Relaxed structures from a DFT study of an adlayer of MeCp on Si-terminated HfSi(210) (axes b < c < a)

They can include metastable forms and reference structures, such as a clean host or a free molecule. Learned potentials proposed many of the starting structures, and made any amorphous part.

A slab (C6H7Hf48Si48), relaxed in rev-vdW-DF2 with the first 40 atoms held:
109
Lattice="14.6273 0 0 -0.3528 14.6231 0 0 0 25" pbc="T T F"
Si 0.354 1.42 6
Si 6.852 2.216 6
Si 11.236 5.076 6
Si 3.107 5.872 6
Si 7.491 8.732 6
Si 13.99 9.527 6
Si 3.746 12.387 6
Si 10.244 13.183 6
Hf 12.425 0.544 6.156
Hf 2.293 3.295 6.156
Hf 8.68 4.2 6.156
Hf 13.176 6.951 6.156
Hf 4.935 7.856 6.156
Hf 9.431 10.607 6.156
Hf 1.19 11.512 6.156
Hf 5.686 14.262 6.156
Hf 9.094 0.878 6.669
Hf 13.59 3.629 6.669
Hf 5.349 4.534 6.669
Hf 9.845 7.285 6.669
Hf 1.604 8.19 6.669
Hf 6.1 10.94 6.669
Hf 12.486 11.846 6.669
Hf 2.355 14.596 6.669
Si 4.535 1.957 6.825
Si 11.034 2.753 6.825
Si 0.79 5.613 6.825
Si 7.289 6.409 6.825
Si 11.673 9.269 6.825
Si 3.543 10.065 6.825
Si 7.928 12.925 6.825
Si -0.201 13.721 6.825
Si 4.901 0.217 8.543
Si 9.285 3.077 8.543
Si 1.156 3.873 8.543
Si 5.54 6.732 8.543
Si 12.038 7.528 8.543
Si 1.795 10.388 8.543
Si 8.293 11.184 8.543
Si 12.677 14.044 8.543
Hf 2.974 5.863 8.741
Hf 0.351 1.287 8.764
Hf 6.713 2.213 8.762
Hf 11.233 4.942 8.754
Hf 7.493 8.597 8.758
Hf 13.874 9.5 8.785
Hf 3.741 12.258 8.753
Hf 10.111 13.175 8.76
Hf 11.656 1.623 9.244
Hf 3.394 2.558 9.241
Hf 14.273 6.21 9.211
Hf 4.177 8.934 9.217
Hf 10.528 9.868 9.243
Hf 0.428 12.59 9.247
Hf 6.784 13.525 9.241
Si 13.505 3.583 9.347
Hf 7.912 5.282 9.252
Si 6.019 10.906 9.341
Si 9.056 0.796 9.354
Si 5.313 4.459 9.354
Si 9.762 7.245 9.354
Si 12.457 11.755 9.35
Si 2.273 14.56 9.354
Si 1.605 8.085 9.485
Hf 4.814 0.234 11.186
Hf 9.291 2.993 11.187
Hf 1.058 3.878 11.18
Hf 5.57 6.651 11.183
Hf 11.964 7.54 11.175
Hf 1.796 10.326 11.199
Hf 8.209 11.196 11.185
Hf 12.688 13.956 11.186
Si 3.629 4.742 11.289
Si 7.384 1.081 11.367
Si 13.833 1.923 11.374
Si 10.085 5.587 11.358
Si -0.074 8.398 11.404
Si 6.348 9.246 11.372
Si 10.78 12.046 11.368
Si 2.6 12.905 11.369
Hf 1.496 0.614 11.627
Hf 6.006 3.336 11.617
Hf 12.358 4.242 11.61
Hf 8.631 7.912 11.623
Hf 13.146 10.65 11.627
Hf 4.889 11.57 11.609
Hf 9.394 14.302 11.624
Si 4.025 9.009 11.942
Si 14.221 6.065 11.959
Si 11.507 1.637 12.058
Si 3.419 2.432 12.053
Si 7.763 5.298 12.063
Si 10.552 9.723 12.058
Si 0.281 12.62 12.06
Si 6.805 13.377 12.056
Hf 2.275 6.924 12.225
H 4.262 5.413 14.249
H 1.694 4.574 14.276
C 2.03 5.608 14.319
C 3.381 6.047 14.317
H 2.23 10.06 14.41
C 1.204 6.759 14.477
C 3.381 7.458 14.475
H 0.551 9.476 14.546
H 0.123 6.761 14.591
C 2.035 7.912 14.572
H 4.265 8.084 14.571
C 1.583 9.304 14.884
H 1.614 9.484 15.972

A slab (C6H7Hf48Si48), relaxed in rev-vdW-DF2 with the first 40 atoms held:
109
Lattice="14.6273 0 0 -0.3528 14.6231 0 0 0 25" pbc="T T F"
Si 0.354 1.42 6
Si 6.852 2.216 6
Si 11.236 5.076 6
Si 3.107 5.872 6
Si 7.491 8.732 6
Si 13.99 9.527 6
Si 3.746 12.387 6
Si 10.244 13.183 6
Hf 12.425 0.544 6.156
Hf 2.293 3.295 6.156
Hf 8.68 4.2 6.156
Hf 13.176 6.951 6.156
Hf 4.935 7.856 6.156
Hf 9.431 10.607 6.156
Hf 1.19 11.512 6.156
Hf 5.686 14.262 6.156
Hf 9.094 0.878 6.669
Hf 13.59 3.629 6.669
Hf 5.349 4.534 6.669
Hf 9.845 7.285 6.669
Hf 1.604 8.19 6.669
Hf 6.1 10.94 6.669
Hf 12.486 11.846 6.669
Hf 2.355 14.596 6.669
Si 4.535 1.957 6.825
Si 11.034 2.753 6.825
Si 0.79 5.613 6.825
Si 7.289 6.409 6.825
Si 11.673 9.269 6.825
Si 3.543 10.065 6.825
Si 7.928 12.925 6.825
Si -0.201 13.721 6.825
Si 4.901 0.217 8.543
Si 9.285 3.077 8.543
Si 1.156 3.873 8.543
Si 5.54 6.732 8.543
Si 12.038 7.528 8.543
Si 1.795 10.388 8.543
Si 8.293 11.184 8.543
Si 12.677 14.044 8.543
Hf 10.111 13.175 8.741
Hf 0.356 1.285 8.757
Hf 6.737 2.188 8.785
Hf 11.231 4.946 8.753
Hf 2.974 5.863 8.76
Hf 7.488 8.598 8.764
Hf 13.85 9.525 8.762
Hf 3.743 12.253 8.754
Hf 11.667 1.622 9.217
Hf 3.39 2.556 9.243
Hf 7.918 5.279 9.247
Hf 14.274 6.213 9.241
Hf 4.166 8.935 9.244
Hf 10.531 9.87 9.242
Hf 6.783 13.521 9.21
Si 13.509 3.594 9.341
Si 6.014 10.894 9.347
Hf 0.422 12.593 9.252
Si 5.32 4.443 9.35
Si 9.763 7.249 9.354
Si 1.566 8.108 9.354
Si 12.451 11.77 9.354
Si 2.272 14.557 9.354
Si 9.095 0.774 9.485
Hf 4.826 0.229 11.174
Hf 9.287 3.014 11.2
Hf 1.072 3.884 11.184
Hf 5.551 6.645 11.186
Hf 11.951 7.546 11.186
Hf 1.801 10.304 11.187
Hf 8.195 11.191 11.18
Hf 12.709 13.963 11.182
Si 10.767 12.055 11.29
Si 7.415 1.087 11.404
Si 13.839 1.935 11.37
Si 3.643 4.735 11.368
Si 10.09 5.594 11.369
Si -0.106 8.393 11.367
Si 6.343 9.235 11.374
Si 2.595 12.899 11.357
Hf 1.494 0.601 11.623
Hf 6.009 3.339 11.628
Hf 12.379 4.258 11.608
Hf 2.257 6.99 11.624
Hf 8.633 7.926 11.627
Hf 13.143 10.648 11.617
Hf 4.867 11.553 11.609
Si 11.516 1.694 11.942
Si 6.729 13.377 11.957
Si 3.414 2.412 12.058
Si 7.771 5.308 12.06
Si 14.295 6.066 12.056
Si 4.017 8.948 12.058
Si 10.556 9.745 12.054
Si 0.274 12.61 12.063
Hf 9.411 14.236 12.225
H 8.655 11.944 14.292
H 11.277 12.583 14.256
C 9.07 12.949 14.329
C 10.448 13.284 14.325
C 10.91 0.069 14.471
H 8.263 2.316 14.488
H 9.993 2.746 14.463
C 8.332 14.161 14.475
C 9.601 0.625 14.566
H 11.84 0.625 14.56
H 7.254 14.247 14.582
C 9.254 2.045 14.882
H 9.233 2.202 15.974

A slab (C6H7Hf48Si48), relaxed in rev-vdW-DF2 with the first 40 atoms held:
109
Lattice="14.6273 0 0 -0.3528 14.6231 0 0 0 25" pbc="T T F"
Si 0.354 1.42 6
Si 6.852 2.216 6
Si 11.236 5.076 6
Si 3.107 5.872 6
Si 7.491 8.732 6
Si 13.99 9.527 6
Si 3.746 12.387 6
Si 10.244 13.183 6
Hf 12.425 0.544 6.156
Hf 2.293 3.295 6.156
Hf 8.68 4.2 6.156
Hf 13.176 6.951 6.156
Hf 4.935 7.856 6.156
Hf 9.431 10.607 6.156
Hf 1.19 11.512 6.156
Hf 5.686 14.262 6.156
Hf 9.094 0.878 6.669
Hf 13.59 3.629 6.669
Hf 5.349 4.534 6.669
Hf 9.845 7.285 6.669
Hf 1.604 8.19 6.669
Hf 6.1 10.94 6.669
Hf 12.486 11.846 6.669
Hf 2.355 14.596 6.669
Si 4.535 1.957 6.825
Si 11.034 2.753 6.825
Si 0.79 5.613 6.825
Si 7.289 6.409 6.825
Si 11.673 9.269 6.825
Si 3.543 10.065 6.825
Si 7.928 12.925 6.825
Si -0.201 13.721 6.825
Si 4.901 0.217 8.543
Si 9.285 3.077 8.543
Si 1.156 3.873 8.543
Si 5.54 6.732 8.543
Si 12.038 7.528 8.543
Si 1.795 10.388 8.543
Si 8.293 11.184 8.543
Si 12.677 14.044 8.543
Hf 10.111 13.175 8.741
Hf 0.356 1.285 8.757
Hf 6.737 2.188 8.785
Hf 11.231 4.946 8.753
Hf 2.974 5.863 8.76
Hf 7.488 8.598 8.764
Hf 13.85 9.525 8.762
Hf 3.743 12.253 8.754
Hf 11.667 1.622 9.218
Hf 3.39 2.556 9.243
Hf 7.918 5.279 9.247
Hf 14.274 6.213 9.241
Hf 4.166 8.935 9.244
Hf 10.531 9.87 9.242
Hf 6.783 13.521 9.21
Si 13.509 3.594 9.341
Si 6.014 10.894 9.347
Hf 0.422 12.593 9.252
Si 5.32 4.443 9.35
Si 9.763 7.249 9.354
Si 1.566 8.108 9.354
Si 12.451 11.77 9.354
Si 2.272 14.557 9.354
Si 9.095 0.774 9.485
Hf 4.826 0.229 11.174
Hf 9.287 3.014 11.2
Hf 1.072 3.884 11.184
Hf 5.551 6.645 11.186
Hf 11.951 7.546 11.186
Hf 1.801 10.304 11.187
Hf 8.195 11.191 11.18
Hf 12.708 13.963 11.183
Si 10.767 12.055 11.29
Si 7.415 1.087 11.405
Si 13.839 1.935 11.37
Si 3.643 4.735 11.368
Si 10.09 5.593 11.369
Si -0.106 8.392 11.367
Si 6.343 9.235 11.374
Si 2.595 12.899 11.358
Hf 1.494 0.601 11.622
Hf 6.009 3.338 11.628
Hf 12.379 4.258 11.608
Hf 2.257 6.99 11.624
Hf 8.634 7.926 11.627
Hf 13.143 10.648 11.617
Hf 4.867 11.553 11.61
Si 11.516 1.695 11.943
Si 6.729 13.377 11.957
Si 3.414 2.412 12.059
Si 7.771 5.308 12.061
Si 14.295 6.066 12.056
Si 4.017 8.949 12.058
Si 10.556 9.745 12.054
Si 0.274 12.61 12.063
Hf 9.411 14.235 12.226
H 8.658 11.94 14.289
H 11.279 12.583 14.254
C 9.071 12.946 14.327
C 10.45 13.282 14.324
C 10.909 0.067 14.472
H 8.267 2.317 14.476
H 9.998 2.743 14.485
C 8.332 14.157 14.475
C 9.6 0.621 14.568
H 11.838 0.625 14.562
H 7.254 14.241 14.582
C 9.251 2.041 14.887
H 9.21 2.191 15.979

A slab (C6H7Hf48Si48), relaxed in rev-vdW-DF2 with the first 40 atoms held:
109
Lattice="14.6273 0 0 -0.3528 14.6231 0 0 0 25" pbc="T T F"
Si 0.354 1.42 6
Si 6.852 2.216 6
Si 11.236 5.076 6
Si 3.107 5.872 6
Si 7.491 8.732 6
Si 13.99 9.527 6
Si 3.746 12.387 6
Si 10.244 13.183 6
Hf 12.425 0.544 6.156
Hf 2.293 3.295 6.156
Hf 8.68 4.2 6.156
Hf 13.176 6.951 6.156
Hf 4.935 7.856 6.156
Hf 9.431 10.607 6.156
Hf 1.19 11.512 6.156
Hf 5.686 14.262 6.156
Hf 9.094 0.878 6.669
Hf 13.59 3.629 6.669
Hf 5.349 4.534 6.669
Hf 9.845 7.285 6.669
Hf 1.604 8.19 6.669
Hf 6.1 10.94 6.669
Hf 12.486 11.846 6.669
Hf 2.355 14.596 6.669
Si 4.535 1.957 6.825
Si 11.034 2.753 6.825
Si 0.79 5.613 6.825
Si 7.289 6.409 6.825
Si 11.673 9.269 6.825
Si 3.543 10.065 6.825
Si 7.928 12.925 6.825
Si -0.201 13.721 6.825
Si 4.901 0.217 8.543
Si 9.285 3.077 8.543
Si 1.156 3.873 8.543
Si 5.54 6.732 8.543
Si 12.038 7.528 8.543
Si 1.795 10.388 8.543
Si 8.293 11.184 8.543
Si 12.677 14.044 8.543
Hf 10.111 13.175 8.741
Hf 0.356 1.285 8.758
Hf 6.737 2.188 8.785
Hf 11.231 4.946 8.753
Hf 2.974 5.863 8.76
Hf 7.488 8.598 8.764
Hf 13.85 9.525 8.762
Hf 3.743 12.253 8.754
Hf 11.667 1.622 9.217
Hf 3.39 2.556 9.243
Hf 7.918 5.279 9.247
Hf 14.274 6.213 9.241
Hf 4.166 8.935 9.244
Hf 10.531 9.87 9.241
Hf 6.783 13.521 9.211
Si 13.509 3.594 9.341
Si 6.015 10.894 9.347
Hf 0.422 12.593 9.252
Si 5.32 4.443 9.35
Si 9.762 7.249 9.354
Si 1.566 8.107 9.354
Si 12.451 11.77 9.354
Si 2.272 14.557 9.354
Si 9.096 0.774 9.485
Hf 4.826 0.228 11.175
Hf 9.286 3.015 11.199
Hf 1.072 3.884 11.185
Hf 5.551 6.644 11.186
Hf 11.951 7.546 11.186
Hf 1.801 10.304 11.187
Hf 8.195 11.189 11.179
Hf 12.707 13.962 11.183
Si 10.767 12.053 11.289
Si 7.415 1.086 11.404
Si 13.838 1.934 11.372
Si 3.642 4.735 11.368
Si 10.09 5.594 11.369
Si -0.106 8.392 11.367
Si 6.343 9.234 11.374
Si 2.595 12.899 11.358
Hf 1.494 0.6 11.623
Hf 6.009 3.338 11.627
Hf 12.379 4.258 11.608
Hf 2.257 6.99 11.624
Hf 8.633 7.925 11.627
Hf 13.143 10.647 11.617
Hf 4.868 11.553 11.61
Si 11.514 1.697 11.942
Si 6.731 13.376 11.959
Si 3.415 2.411 12.059
Si 7.771 5.308 12.06
Si 14.295 6.066 12.056
Si 4.017 8.949 12.058
Si 10.557 9.743 12.053
Si 0.273 12.61 12.063
Hf 9.412 14.235 12.225
H 11.41 12.738 14.248
H 8.849 11.878 14.275
C 9.177 12.915 14.318
C 10.524 13.365 14.316
H 9.69 2.746 14.406
C 10.866 0.153 14.474
H 8.017 2.146 14.55
C 8.342 14.059 14.478
C 9.516 0.597 14.572
H 11.744 0.786 14.571
H 7.261 14.053 14.593
C 9.052 1.984 14.884
H 9.086 2.167 15.971

A slab (C6H7Hf48Si48), relaxed in rev-vdW-DF2 with the first 40 atoms held:
109
Lattice="14.6273 0 0 -0.3528 14.6231 0 0 0 25" pbc="T T F"
Si 0.354 1.42 6
Si 6.852 2.216 6
Si 11.236 5.076 6
Si 3.107 5.872 6
Si 7.491 8.732 6
Si 13.99 9.527 6
Si 3.746 12.387 6
Si 10.244 13.183 6
Hf 12.425 0.544 6.156
Hf 2.293 3.295 6.156
Hf 8.68 4.2 6.156
Hf 13.176 6.951 6.156
Hf 4.935 7.856 6.156
Hf 9.431 10.607 6.156
Hf 1.19 11.512 6.156
Hf 5.686 14.262 6.156
Hf 9.094 0.878 6.669
Hf 13.59 3.629 6.669
Hf 5.349 4.534 6.669
Hf 9.845 7.285 6.669
Hf 1.604 8.19 6.669
Hf 6.1 10.94 6.669
Hf 12.486 11.846 6.669
Hf 2.355 14.596 6.669
Si 4.535 1.957 6.825
Si 11.034 2.753 6.825
Si 0.79 5.613 6.825
Si 7.289 6.409 6.825
Si 11.673 9.269 6.825
Si 3.543 10.065 6.825
Si 7.928 12.925 6.825
Si -0.201 13.721 6.825
Si 4.901 0.217 8.543
Si 9.285 3.077 8.543
Si 1.156 3.873 8.543
Si 5.54 6.732 8.543
Si 12.038 7.528 8.543
Si 1.795 10.388 8.543
Si 8.293 11.184 8.543
Si 12.677 14.044 8.543
Hf 6.719 2.206 8.742
Hf 0.351 1.286 8.755
Hf 11.24 4.941 8.757
Hf 2.993 5.843 8.783
Hf 7.487 8.602 8.751
Hf 13.857 9.519 8.761
Hf 3.743 12.253 8.764
Hf 10.105 13.181 8.763
Hf 3.392 2.553 9.215
Hf 7.923 5.279 9.213
Hf 14.273 6.211 9.243
Hf 4.172 8.933 9.247
Hf 10.528 9.869 9.242
Hf 0.42 12.59 9.244
Hf 6.786 13.526 9.24
Hf 11.656 1.626 9.253
Si 9.766 7.249 9.341
Si 2.269 14.549 9.346
Si 9.057 0.804 9.358
Si 13.508 3.589 9.355
Si 1.575 8.098 9.351
Si 6.018 10.903 9.354
Si 12.448 11.763 9.354
Si 5.351 4.427 9.486
Hf 4.8 0.215 11.174
Hf 9.304 2.999 11.192
Hf 1.083 3.882 11.176
Hf 5.543 6.67 11.193
Hf 11.955 7.539 11.185
Hf 1.806 10.298 11.187
Hf 8.207 11.198 11.185
Hf 12.682 13.961 11.187
Si 7.368 1.088 11.296
Si 13.829 1.932 11.359
Si 3.673 4.738 11.399
Si 10.092 5.591 11.369
Si -0.102 8.389 11.369
Si 6.345 9.248 11.367
Si 10.775 12.049 11.369
Si 2.595 12.887 11.373
Hf 1.476 0.586 11.609
Hf 12.375 4.257 11.623
Hf 2.266 6.992 11.628
Hf 8.636 7.917 11.606
Hf 13.14 10.645 11.624
Hf 4.886 11.578 11.626
Hf 9.394 14.304 11.621
Si 7.771 5.357 11.937
Si 3.348 2.407 11.974
Si 6.81 13.391 12.045
Si 11.506 1.645 12.063
Si 14.299 6.064 12.059
Si 4.028 8.959 12.064
Si 10.552 9.722 12.057
Si 0.271 12.604 12.058
Hf 6.016 3.267 12.248
H 6.721 0.877 14.24
C 6.468 1.931 14.321
H 8.472 2.94 14.269
C 7.386 3.018 14.317
C 5.167 2.463 14.508
C 6.636 4.215 14.508
H 3.194 4.509 14.535
H 4.253 1.884 14.613
C 5.26 3.882 14.625
H 7.044 5.216 14.62
H 4.369 5.846 14.642
C 4.151 4.822 14.98
H 4.016 4.85 16.074

A slab (C12H14Hf48Si48), relaxed in rev-vdW-DF2 with the first 40 atoms held:
122
Lattice="14.6273 0 0 -0.3528 14.6231 0 0 0 25" pbc="T T F"
Si 0.354 1.42 6
Si 6.852 2.216 6
Si 11.236 5.076 6
Si 3.107 5.872 6
Si 7.491 8.732 6
Si 13.99 9.527 6
Si 3.746 12.387 6
Si 10.244 13.183 6
Hf 12.425 0.544 6.156
Hf 2.293 3.295 6.156
Hf 8.68 4.2 6.156
Hf 13.176 6.951 6.156
Hf 4.935 7.856 6.156
Hf 9.431 10.607 6.156
Hf 1.19 11.512 6.156
Hf 5.686 14.262 6.156
Hf 9.094 0.878 6.669
Hf 13.59 3.629 6.669
Hf 5.349 4.534 6.669
Hf 9.845 7.285 6.669
Hf 1.604 8.19 6.669
Hf 6.1 10.94 6.669
Hf 12.486 11.846 6.669
Hf 2.355 14.596 6.669
Si 4.535 1.957 6.825
Si 11.034 2.753 6.825
Si 0.79 5.613 6.825
Si 7.289 6.409 6.825
Si 11.673 9.269 6.825
Si 3.543 10.065 6.825
Si 7.928 12.925 6.825
Si -0.201 13.721 6.825
Si 4.901 0.217 8.543
Si 9.285 3.077 8.543
Si 1.156 3.873 8.543
Si 5.54 6.732 8.543
Si 12.038 7.528 8.543
Si 1.795 10.388 8.543
Si 8.293 11.184 8.543
Si 12.677 14.044 8.543
Hf 11.231 4.949 8.746
Hf 2.976 5.861 8.741
Hf 3.74 12.261 8.746
Hf 10.113 13.173 8.741
Hf 0.356 1.289 8.761
Hf 6.733 2.193 8.785
Hf 7.493 8.601 8.761
Hf 13.87 9.505 8.784
Hf 11.666 1.62 9.216
Hf 3.393 2.562 9.24
Hf 14.275 6.215 9.208
Hf 4.175 8.932 9.216
Hf 10.53 9.874 9.24
Hf 6.784 13.526 9.207
Si 13.505 3.59 9.334
Hf 7.918 5.281 9.253
Si 6.014 10.901 9.334
Si 12.46 11.762 9.35
Hf 0.428 12.593 9.253
Si 5.323 4.451 9.35
Si 9.761 7.251 9.354
Si 2.271 14.562 9.354
Si 9.096 0.773 9.484
Si 1.606 8.085 9.483
Hf 4.826 0.243 11.174
Hf 9.287 3.02 11.2
Hf 1.06 3.886 11.177
Hf 5.575 6.653 11.181
Hf 11.964 7.554 11.174
Hf 1.796 10.332 11.199
Hf 8.196 11.198 11.178
Hf 12.713 13.964 11.18
Si 3.634 4.744 11.289
Si 10.771 12.056 11.29
Si 7.416 1.091 11.402
Si 13.84 1.936 11.381
Si 10.088 5.604 11.361
Si -0.075 8.402 11.401
Si 6.349 9.248 11.384
Si 2.598 12.916 11.36
Hf 1.496 0.618 11.623
Hf 6.009 3.34 11.619
Hf 12.36 4.247 11.592
Hf 8.633 7.929 11.623
Hf 13.147 10.652 11.619
Hf 4.869 11.559 11.592
Si 11.515 1.689 11.943
Si 4.022 9.004 11.943
Si 14.216 6.07 11.955
Si 6.724 13.383 11.954
Si 3.419 2.44 12.054
Si 7.769 5.308 12.066
Si 10.555 9.753 12.055
Si 0.279 12.62 12.066
Hf 2.27 6.927 12.219
Hf 9.408 14.238 12.22
H 4.255 5.43 14.249
H 1.694 4.574 14.27
C 2.023 5.61 14.314
C 3.371 6.058 14.316
H 8.591 11.967 14.287
H 11.227 12.538 14.252
C 9.032 12.961 14.326
C 10.418 13.26 14.324
H 2.19 10.064 14.396
C 10.917 0.041 14.468
H 8.339 2.365 14.463
H 10.081 2.74 14.489
C 1.19 6.757 14.469
C 3.362 7.469 14.472
H 0.516 9.467 14.532
C 8.325 14.192 14.469
C 9.622 0.631 14.563
H 11.86 0.574 14.554
H 0.108 6.752 14.579
C 2.012 7.915 14.565
H 4.241 8.1 14.57
H 7.249 14.306 14.571
C 9.31 2.059 14.882
C 1.549 9.304 14.872
H 9.263 2.208 15.974
H 1.578 9.488 15.959

A slab (C12H14Hf48Si48), relaxed in rev-vdW-DF2 with the first 40 atoms held:
122
Lattice="14.6273 0 0 -0.3528 14.6231 0 0 0 25" pbc="T T F"
Si 0.354 1.42 6
Si 6.852 2.216 6
Si 11.236 5.076 6
Si 3.107 5.872 6
Si 7.491 8.732 6
Si 13.99 9.527 6
Si 3.746 12.387 6
Si 10.244 13.183 6
Hf 12.425 0.544 6.156
Hf 2.293 3.295 6.156
Hf 8.68 4.2 6.156
Hf 13.176 6.951 6.156
Hf 4.935 7.856 6.156
Hf 9.431 10.607 6.156
Hf 1.19 11.512 6.156
Hf 5.686 14.262 6.156
Hf 9.094 0.878 6.669
Hf 13.59 3.629 6.669
Hf 5.349 4.534 6.669
Hf 9.845 7.285 6.669
Hf 1.604 8.19 6.669
Hf 6.1 10.94 6.669
Hf 12.486 11.846 6.669
Hf 2.355 14.596 6.669
Si 4.535 1.957 6.825
Si 11.034 2.753 6.825
Si 0.79 5.613 6.825
Si 7.289 6.409 6.825
Si 11.673 9.269 6.825
Si 3.543 10.065 6.825
Si 7.928 12.925 6.825
Si -0.201 13.721 6.825
Si 4.901 0.217 8.543
Si 9.285 3.077 8.543
Si 1.156 3.873 8.543
Si 5.54 6.732 8.543
Si 12.038 7.528 8.543
Si 1.795 10.388 8.543
Si 8.293 11.184 8.543
Si 12.677 14.044 8.543
Hf 2.978 5.863 8.744
Hf 7.492 8.598 8.734
Hf 0.349 1.289 8.764
Hf 6.714 2.213 8.755
Hf 11.21 4.963 8.779
Hf 13.882 9.498 8.775
Hf 3.746 12.254 8.755
Hf 10.113 13.181 8.756
Hf 11.658 1.622 9.242
Hf 3.393 2.558 9.241
Hf 7.911 5.282 9.216
Hf 14.272 6.215 9.21
Hf 4.183 8.937 9.218
Hf 10.526 9.878 9.216
Hf 0.433 12.591 9.242
Hf 6.786 13.524 9.247
Si 13.495 3.592 9.341
Si 5.307 4.454 9.348
Si 6.027 10.908 9.342
Si 12.464 11.755 9.336
Si 9.057 0.795 9.353
Si 2.274 14.561 9.354
Si 9.738 7.286 9.485
Si 1.612 8.084 9.485
Hf 4.818 0.235 11.187
Hf 9.299 3.005 11.175
Hf 1.058 3.884 11.178
Hf 5.575 6.641 11.177
Hf 11.987 7.537 11.184
Hf 1.814 10.324 11.199
Hf 8.219 11.222 11.179
Hf 12.697 13.961 11.183
Si 3.628 4.747 11.299
Si 6.361 9.237 11.284
Si 7.393 1.08 11.359
Si 13.833 1.928 11.376
Si 10.092 5.62 11.4
Si -0.061 8.399 11.402
Si 10.794 12.055 11.374
Si 2.604 12.906 11.37
Hf 1.496 0.612 11.625
Hf 5.993 3.317 11.603
Hf 12.361 4.248 11.609
Hf 13.152 10.653 11.609
Hf 4.89 11.57 11.601
Hf 9.397 14.304 11.62
Si 10.604 9.732 11.941
Si 7.769 5.22 11.962
Si 14.233 6.069 11.959
Si 4.057 9.005 11.951
Si 11.513 1.638 12.06
Si 3.411 2.432 12.055
Si 0.287 12.617 12.059
Si 6.805 13.376 12.062
Hf 2.285 6.926 12.242
Hf 8.566 7.924 12.227
H 1.68 4.584 14.294
H 4.242 5.42 14.286
C 2.014 5.618 14.341
C 3.364 6.059 14.349
H 6.333 7.027 14.296
C 7.308 7.508 14.334
C 7.56 8.905 14.331
H 6.814 9.692 14.253
H 2.214 10.07 14.418
H 11.368 6.601 14.467
C 1.185 6.769 14.486
C 8.561 6.842 14.478
C 3.36 7.471 14.502
H 11.682 8.354 14.518
C 8.959 9.095 14.477
H 0.532 9.491 14.527
H 8.709 5.77 14.579
H 0.102 6.77 14.586
C 9.591 7.821 14.573
C 2.012 7.924 14.585
H 4.236 8.106 14.601
H 9.461 10.056 14.559
C 11.027 7.555 14.898
C 1.558 9.317 14.885
H 11.168 7.498 15.991
H 1.571 9.501 15.972

A slab (C12H14Hf48Si48), relaxed in rev-vdW-DF2 with the first 40 atoms held:
122
Lattice="14.6273 0 0 -0.3528 14.6231 0 0 0 25" pbc="T T F"
Si 0.354 1.42 6
Si 6.852 2.216 6
Si 11.236 5.076 6
Si 3.107 5.872 6
Si 7.491 8.732 6
Si 13.99 9.527 6
Si 3.746 12.387 6
Si 10.244 13.183 6
Hf 12.425 0.544 6.156
Hf 2.293 3.295 6.156
Hf 8.68 4.2 6.156
Hf 13.176 6.951 6.156
Hf 4.935 7.856 6.156
Hf 9.431 10.607 6.156
Hf 1.19 11.512 6.156
Hf 5.686 14.262 6.156
Hf 9.094 0.878 6.669
Hf 13.59 3.629 6.669
Hf 5.349 4.534 6.669
Hf 9.845 7.285 6.669
Hf 1.604 8.19 6.669
Hf 6.1 10.94 6.669
Hf 12.486 11.846 6.669
Hf 2.355 14.596 6.669
Si 4.535 1.957 6.825
Si 11.034 2.753 6.825
Si 0.79 5.613 6.825
Si 7.289 6.409 6.825
Si 11.673 9.269 6.825
Si 3.543 10.065 6.825
Si 7.928 12.925 6.825
Si -0.201 13.721 6.825
Si 4.901 0.217 8.543
Si 9.285 3.077 8.543
Si 1.156 3.873 8.543
Si 5.54 6.732 8.543
Si 12.038 7.528 8.543
Si 1.795 10.388 8.543
Si 8.293 11.184 8.543
Si 12.677 14.044 8.543
Hf 11.231 4.949 8.746
Hf 2.976 5.861 8.741
Hf 3.741 12.261 8.746
Hf 10.113 13.173 8.74
Hf 0.356 1.289 8.761
Hf 6.734 2.192 8.785
Hf 7.493 8.601 8.761
Hf 13.871 9.504 8.784
Hf 11.666 1.62 9.217
Hf 3.393 2.562 9.24
Hf 14.275 6.215 9.208
Hf 4.176 8.932 9.217
Hf 10.531 9.873 9.239
Hf 6.785 13.526 9.209
Si 13.505 3.59 9.334
Hf 7.918 5.281 9.253
Si 6.015 10.901 9.334
Si 12.46 11.762 9.35
Hf 0.429 12.593 9.253
Si 5.323 4.45 9.35
Si 9.761 7.251 9.354
Si 2.271 14.562 9.354
Si 9.097 0.773 9.484
Si 1.606 8.085 9.484
Hf 4.828 0.242 11.174
Hf 9.287 3.02 11.199
Hf 1.06 3.885 11.177
Hf 5.575 6.652 11.18
Hf 11.964 7.554 11.174
Hf 1.797 10.331 11.199
Hf 8.198 11.197 11.177
Hf 12.712 13.964 11.18
Si 3.634 4.744 11.288
Si 10.772 12.054 11.286
Si 7.417 1.09 11.404
Si 13.84 1.936 11.384
Si 10.088 5.604 11.361
Si -0.073 8.402 11.402
Si 6.349 9.248 11.384
Si 2.598 12.916 11.361
Hf 1.496 0.617 11.623
Hf 6.01 3.339 11.619
Hf 12.36 4.247 11.592
Hf 8.633 7.929 11.623
Hf 13.147 10.651 11.619
Hf 4.87 11.559 11.593
Si 11.514 1.693 11.943
Si 4.024 9.003 11.944
Si 14.217 6.07 11.955
Si 6.728 13.382 11.957
Si 3.42 2.44 12.054
Si 7.769 5.308 12.066
Si 10.557 9.751 12.054
Si 0.279 12.62 12.066
Hf 2.272 6.926 12.22
Hf 9.413 14.236 12.219
H 4.227 5.379 14.246
H 11.378 12.686 14.237
H 1.646 4.585 14.27
C 2 5.613 14.315
C 3.358 6.028 14.316
H 8.798 11.891 14.267
C 9.151 12.919 14.313
C 10.509 13.335 14.311
H 9.785 2.743 14.422
H 2.279 10.06 14.414
C 10.887 0.122 14.469
H 8.094 2.192 14.545
C 1.193 6.778 14.471
C 3.382 7.439 14.473
H 0.589 9.508 14.537
C 8.345 14.084 14.474
C 9.548 0.599 14.57
H 11.781 0.733 14.563
H 0.112 6.799 14.58
C 2.043 7.917 14.568
H 4.277 8.05 14.568
H 7.264 14.104 14.586
C 9.121 1.997 14.889
C 1.615 9.315 14.882
H 9.149 2.17 15.977
H 1.642 9.492 15.97
